Calculated properties

an isolated pair of neutral F and Cr atoms, lowest electronic state found, relative to the separate atoms by scalar-relativistic Hartree-Fock (remark: not checked against measurements) => interaction energy (0.4 Å apart) 919.7 eV, interaction energy (0.45 Å apart) 657.2 eV, interaction energy (0.5 Å apart) 467.8 eV, interaction energy (0.6 Å apart) 245.7 eV, interaction energy (0.7 Å apart) 137.6 eV, interaction energy (0.8 Å apart) 82.34 eV
Rh in Fm-3m, interstitial C-C pair, separated by 4.07 Å, 1 host atom adjacent to both, 6 Rh around each C, 108-site supercell by r²SCAN => change in the relaxation volume on pairing 0.5 Å³, largest displacement of a host atom 0.16 Å, Bader charge of C -0.57 e, shortest C-Rh distance 1.93 Å
4H-SiC, Ga at the C position (GaC), 4H host, defect with net charge -1 on the hexagonal carbon lattice site by r2SCAN + T-matrix (remark: not checked against measurements; the defect's scattering is probably a little low; a weak resonance can come from the cell's size) => resonant phonon-scattering frequency 5.1 THz
Al2O3-covered Al0.25Ga0.75N(0001), mean line of the regular N atoms inside the Al0.25Ga0.75N in a stack by PBEsol ΔSCF on HSE06 geometries (remark: one small model of the interface; the glass has partly ordered) => core-level N 1s binding energy (from the valence band maximum of Al0.25Ga0.75N, calibrated to one measured line) 395.94 eV
perovskite-type CaHfO3, (110)-oriented film under +2% biaxial strain, Pnma phase by r2SCAN+rVV10 (remark: not checked against measurements) => effective coordination number of Hf 6, largest displacement of Hf from its ideal site 0.00 Å, largest displacement of O from its ideal site 0.61 Å
•C≡C3 dangling-bond defect centered on a top-layer Si site near the SiO2/4H-SiC{0001} interface (model 4), 0.9 Å into the 4H-SiC from interface 1, the Si face, (0001), of 4H-SiC against SiO2, total charge 0, reaction: among the atoms of C• + NH3, a step that breaks Si-N and forms C-N by r2SCAN+rVV10 + transition-state theory with a kT/h prefactor (remark: one path at one site in one model; a more direct path may be much lower; not checked against measurements) => log10 of the forward rate per second (at 125 °C) 5.1, log10 of the forward rate per second (at 400 °C) 8.5
Y3Pd2Si3 in Cmcm, r²SCAN geometry, a < b < c setting by PBEsol + Boltzmann transport with a constant relaxation time (remark: the same calculation in r2SCAN missed its lab check on Hall coefficients for a constant mean free path; so anisotropic that a polycrystal's value can lie far from the mean) => ordinary weak-field Hall coefficient at 295 K (negative if electron-like) (field along a) -5.87 ×10⁻¹⁰ m³/C, ordinary weak-field Hall coefficient at 295 K (negative if electron-like) (field along b) 6.25 ×10⁻¹⁰ m³/C, ordinary weak-field Hall coefficient at 295 K (negative if electron-like) (field along c) 10.5 ×10⁻¹⁰ m³/C, ordinary weak-field Hall coefficient at 295 K (negative if electron-like) (averaged over directions) 3.64 ×10⁻¹⁰ m³/C
aqueous oxidation of the Ge-Ge bond of GeH(GeH3)(SiH3)-GeH3 (a cluster model of SiGe) by HO2⁻, one-step oxidation, [etchant] = 1 M, 3 extra explicit H2O by LC-ωPBE-D3(BJ)/SMD//B3LYP-D4 (remark: this method missed its lab check; ωB97M-V's barriers for Ge and SiGe are far above those from measured etch rates) => Gibbs energy barrier at 25 °C (largest rise from the reactants or any minimum reached first) 152.1 kJ/mol, log10 of the Eyring rate per bond in s⁻¹ (25 °C, 1 mol/L of etchant) -13.9